[r²SCAN] trigonal BaYIO6 (P312, No. 149): formation energy = -2.07 eV/atom
[HSE06] hexagonal barium iodide BaI2 (P-62m, No. 189): computed energy band gap = 3.88 eV
[r²SCAN] orthorhombic lanthanum rhenium germanide LaRe4Ge2 (Cmmm, No. 65): fully quasi-harmonic mean linear thermal expansivity at T = 300 K computed with r2SCAN = 5.7 ×10⁻⁶ K⁻¹, absolute ratio of negative- to positive-Grüneisen mode contributions to thermal expansion at 300 K, calculated with r²SCAN = 3 %
[r²SCAN] tetragonal Ba3Zr2Se3S4 (I4/mmm, No. 139): electronic part of the relative permittivity (εel) = 7.64
[r²SCAN] rhombohedral cesium rubidium silver antimonide CsRb2Ag3Sb2 (R3m, No. 160): formation energy = -0.41 eV/atom
[PBEsol] tetragonal calcium holmium nickel boride CaHo3Ni4B16 (I4mm, No. 107): mean atomic volume = 9.8 Å3/atom
[r²SCAN] YCo2Ge2 (I4/mmm): mass per unit volume = 7.40 g/cm^3, formation energy ΔEcp relative to the most competing phases = -67 meV/atom, E_coh = 4.82 eV/atom, electronic DOS g(EF) = 0.48 per eV per atom
[HSE06] monoclinic rubidium cadmium oxide Rb2Cd3O4 (C2/c, No. 15): computed energy band gap = 2.06 eV
[HSE06] orthorhombic CoAsS (Pmn21, No. 31): computed direct band gap = 1.77 eV
[r²SCAN] trigonal thallium bismuth arsenide Tl3BiAs2 (P3m1, No. 156): mean atomic volume = 28.9 Å3/atom
[r2SCAN+rVV10] monoclinic Bi2InS4Cl (C2/m, No. 12): electron DOS mass = 0.78 m_0, effective electron mass mn* in the direction of lowest mass = 0.34 m_0, electron effective mass in the heaviest direction = 1.20 m_0, splitting between the lowest and next conduction bands at the conduction band minimum = 0.46 eV, hole DOS mass = 3.28 m_0, hole effective mass in the lightest direction = 1.01 m_0
[a calculation of effective masses (r2SCAN on HSE06's structure, without spin-orbit coupling)] Mg2ScSbO6 (R3): energy separation between the VBM and the opposite-spin valence band edge = 0.00 eV